Calculated properties

According to RPBE ΔSCF on r2SCAN+rVV10 geometries, a surface Ru atom (bonded to H, 6 Al and 4 Ru, and to Al of the adsorbate; 0.1 Å above the adsorbate-free surface's top heavy atom) beside reacted AlHMe2 (split into C2H6Al (on Ru) and H (on Ru)) on bare RuAl(110) surface (at a coverage of 1.00/nm²) (remark: its lab check passed, but had no case like this; other products may be lower) has a core-level Ru 3d5/2 binding-energy shift (relative to the substrate's own line) of 0.08 eV.
At the PBEsol ΔSCF on r2SCAN+rVV10 geometries level, a Ru atom (in C8H10O2Ru; bonded to 6 C, and to 2 Mo of the surface) of reacted tricarbonyl(2,3-dimethylbutadiene)ruthenium (split into C8H10O2Ru (on Mo) and CO (on Mo)) on pristine molybdenum (110) substrate (at a coverage of 0.89/nm²) (remark: not checked against measurements; other products may be lower; less sure for a transition metal in a compound) shows a core-level Ru 3d5/2 binding-energy shift (relative to Ru bonded to 7 C in gaseous Ru(dmbd)(CO)3, after adding the adsorbate-free surface's work function) of -2.16 eV.
According to r2SCAN ΔSCF on r2SCAN+rVV10 geometries, a Ru atom (in C14H17Ru; bonded to 10 C) of the adsorbed product of the step Ru(EtCp)2 → C14H17Ru* + H* (Ru(EtCp)2 dissociates at a C-H bond of an ethyl's CH3) on bare Ir(111) (coverage 0.98 per nm²) (remark: not checked against measurements; the product may have lower forms; a charge-transfer final state, so the main line may lie higher; less sure for a transition metal in a compound) has a core-level Ru 3d5/2 binding-energy shift (relative to Ru bonded to 10 C in gaseous Ru(EtCp)2, after adding the adsorbate-free surface's work function) of 0.25 eV and a final-state (screening) part of the Ru 3d5/2 shift (relative to Ru bonded to 10 C in gaseous Ru(EtCp)2, after adding the adsorbate-free surface's work function) of -1.83 eV.
At the RPBE ΔSCF on r2SCAN+rVV10 geometries level, a Ru atom (in O2Ru; bonded to 2 O, and to 2 Ru of the surface) of reacted RuO4 (split into O2Ru (on Ru) and 2 × O (on Ru)) on pristine ruthenium (0001) substrate (at a coverage of 0.99/nm²) (remark: not checked against measurements; other products may be lower; less sure for a transition metal in a compound) shows a core-level Ru 3d5/2 binding-energy shift (relative to Ru bonded to 4 O in gaseous RuO4, after adding the adsorbate-free surface's work function) of -9.05 eV.
According to RPBE ΔSCF on r2SCAN+rVV10 geometries, a Ru atom (bonded to 7 C, and to 3 W of the surface) of intact adsorbed (2,4-dimethylpentadienyl)(ethylcyclopentadienyl)ruthenium on bare W(110) (coverage 0.88 per nm²) (remark: not checked against measurements; partly dissociated, with a bond stretched by over 18%; less sure for a transition metal in a compound) has a core-level Ru 3d5/2 binding-energy shift (relative to Ru bonded to 10 C in gaseous Ru(EtCp)(dmpd), after adding the adsorbate-free surface's work function) of -0.77 eV.
According to HSE06 ΔSCF on r2SCAN+rVV10 geometries, a Ru atom (bonded to 7 C) of intact adsorbed tricarbonyl(1,3-cyclohexadiene)ruthenium on hydroxylated m-HfO2(-111) with terminal and bridging OH coverages of 2.3 and 2.3 nm⁻² (at a coverage of 0.76/nm²) (remark: not checked against measurements; less sure for a transition metal in a compound) has a core-level Ru 3d5/2 binding-energy shift (relative to Ru bonded to 7 C in gaseous Ru(chd)(CO)3) of -0.18 eV.
According to HSE06 ΔSCF on r2SCAN+rVV10 geometries, a Ru atom (bonded to 10 C) of intact adsorbed Ru(EtCp)2 on bare monoclinic-phase ZrO2 (-111) substrate (at a coverage of 0.75/nm²) (remark: not checked against measurements; less sure for a transition metal in a compound) has a core-level Ru 3d5/2 binding-energy shift (relative to Ru bonded to 10 C in gaseous Ru(EtCp)2) of 0.11 eV.
According to PBEsol ΔSCF on r2SCAN+rVV10 geometries, a Ru atom (bonded to 10 C, and to Zn of the surface) of intact adsorbed Ru(EtCp)2 on bare amorphous InGaZnO4 (coverage 0.86 per nm²) (remark: not checked against measurements; one small patch, and a learned potential made the glass; a bond of the surface opens; less sure for a transition metal in a compound) has a core-level Ru 3d5/2 binding-energy shift (relative to Ru bonded to 10 C in gaseous Ru(EtCp)2) of 1.59 eV.
At the PBEsol ΔSCF on r2SCAN+rVV10 geometries level, a Ru atom (bonded to 4 O, and to Si of the surface) of intact adsorbed RuO4 on bare C54-phase TiSi2(001) (at a coverage of 0.64/nm²) (remark: not checked against measurements; the thin slab distorts; the surface is metastable, as it has a lower form; partly dissociated, with a bond stretched by over 18%; at best metastable, as a reacted form is lower; a bond of the surface opens; less sure for a transition metal in a compound) shows a core-level Ru 3d5/2 binding-energy shift (relative to Ru bonded to 4 O in gaseous RuO4, after adding the adsorbate-free surface's work function) of -11.21 eV.
According to r2SCAN ΔSCF on r2SCAN+rVV10 geometries, a Ru atom (in a molecule with no bond to the surface; bonded to 10 C) of intact adsorbed RuCp2 on amorphous SiO2 bearing 4.1 OH groups per square nanometer (at a coverage of 0.69/nm²) (remark: not checked against measurements; one small patch, and a learned potential made the glass; the surface is metastable, as it has a lower form; less sure for a transition metal in a compound) has a core-level Ru 3d5/2 binding-energy shift (relative to Ru bonded to 10 C in gaseous RuCp2) of 0.27 eV, an initial-state part of the Ru 3d5/2 shift (relative to Ru bonded to 10 C in gaseous RuCp2) of 0.99 eV and a final-state (screening) part of the Ru 3d5/2 shift (relative to Ru bonded to 10 C in gaseous RuCp2) of -0.72 eV.
At the r2SCAN ΔSCF on r2SCAN+rVV10 geometries level, a Ru atom (bonded to 4 O, and to Ni of the surface) of intact adsorbed RuO4 on bare NiSi(010), in the setting Pnma, whose b is the shortest axis (coverage 0.89 per nm²) (remark: not checked against measurements; the thin slab distorts; the surface is metastable, as it has a lower form; partly dissociated, with a bond stretched by over 18%; at best metastable, as a reacted form is lower; about the mean of a spin-split line; less sure for a transition metal in a compound) shows a core-level Ru 3d5/2 binding-energy shift (relative to Ru bonded to 4 O in gaseous RuO4, after adding the adsorbate-free surface's work function) of -10.06 eV, an initial-state part of the Ru 3d5/2 shift (relative to Ru bonded to 4 O in gaseous RuO4, after adding the adsorbate-free surface's work function) of -5.71 eV and a final-state (screening) part of the Ru 3d5/2 shift (relative to Ru bonded to 4 O in gaseous RuO4, after adding the adsorbate-free surface's work function) of -4.35 eV.
At the r2SCAN ΔSCF on r2SCAN+rVV10 geometries level, a Ru atom (in O3Ru; bonded to 3 O, and to N of the surface) of the adsorbed product of the step RuO4 → RuO3* + O* on bare TiN(100) surface (at a coverage of 0.86/nm²) (remark: not checked against measurements; may be in another magnetic state; the product may have lower forms; less sure for a transition metal in a compound) shows a core-level Ru 3d5/2 binding-energy shift (relative to Ru bonded to 4 O in gaseous RuO4, after adding the adsorbate-free surface's work function) of -13.14 eV, an initial-state part of the Ru 3d5/2 shift (relative to Ru bonded to 4 O in gaseous RuO4, after adding the adsorbate-free surface's work function) of -8.54 eV and a final-state (screening) part of the Ru 3d5/2 shift (relative to Ru bonded to 4 O in gaseous RuO4, after adding the adsorbate-free surface's work function) of -4.60 eV.
At the PBEsol ΔSCF on r2SCAN+rVV10 geometries level, a Ru atom (in O3Ru; bonded to 3 O, and to Rh of the surface) of reacted RuO4 (split into O3Ru (on Rh) and O (on Rh)) on pristine rhodium (111) substrate (at a coverage of 1.01/nm²) (remark: not checked against measurements; other products may be lower; less sure for a transition metal in a compound) shows a core-level Ru 3d5/2 binding-energy shift (relative to Ru bonded to 4 O in gaseous RuO4, after adding the adsorbate-free surface's work function) of -7.82 eV.
According to RPBE ΔSCF on r2SCAN+rVV10 geometries, a Ru atom (in C8H10O2Ru; bonded to 6 C, and to 3 Al of the surface) of the adsorbed product of the step Ru(dmbd)(CO)3 → Ru(dmbd)(CO)2* + CO* (dmbd = 2,3-dimethylbutadiene) on pristine aluminum (111) substrate (at a coverage of 0.91/nm²) (remark: not checked against measurements; the product may have lower forms; less sure for a transition metal in a compound) has a core-level Ru 3d5/2 binding-energy shift (relative to Ru bonded to 7 C in gaseous Ru(dmbd)(CO)3, after adding the adsorbate-free surface's work function) of -2.23 eV.
At the r2SCAN ΔSCF on r2SCAN+rVV10 geometries level, a Ru atom (bonded to 10 C) of gaseous (benzene)(1,3-cyclohexadiene)ruthenium (Ru(C6H6)(chd)) (free gas-phase molecule) (remark: its lab check passed, but lacked some of these elements; less sure for a transition metal in a compound) shows a core-level Ru 3d5/2 binding-energy shift (relative to Ru bonded to 10 C in gaseous RuCp2) of -0.42 eV, an initial-state part of the Ru 3d5/2 shift (relative to Ru bonded to 10 C in gaseous RuCp2) of -0.01 eV and a final-state (screening) part of the Ru 3d5/2 shift (relative to Ru bonded to 10 C in gaseous RuCp2) of -0.41 eV.